NbVS₃ [P3̄, #147] by r2SCAN+rVV10 -> formation energy -1.37 eV/atom
SnSi₂O₅ [P4/mnc, #128] by r2SCAN+rVV10 -> formation energy -2.60 eV/atom
La₂TiO₅ [P2₁/m, #11] by r2SCAN+U -> formation energy -3.70 eV/atom
ordered LaBeGe₀.₅Si₀.₅ [P6₃mc, #186] by PBEsol -> formation energy -0.60 eV/atom
LaMnFeCrN₄ [P3₁, #144], nonmagnetic calculation by r2SCAN -> formation energy -0.49 eV/atom
Hf₃V₈Cr [P3m1, #156] by r2SCAN -> formation energy 0.07 eV/atom
Ni₂WAl [Pm3̄m, #221] by r2SCAN -> formation energy -0.16 eV/atom
SnMo₂O₅ [P2₁/c, #14] by r2SCAN+rVV10 -> formation energy -1.97 eV/atom
Bi₂TcO₅ [P4/ncc, #130] by r2SCAN+rVV10 -> formation energy -1.36 eV/atom
Zr3Nb4N8 [P2/m] by r2SCAN -> formation energy -1.50 eV/atom
Nb₃Te₅ [C2/m, #12] by r2SCAN+rVV10 -> formation energy -0.54 eV/atom
SrAg2SnO4 [I4/mmm] by r2SCAN -> formation energy -1.26 eV/atom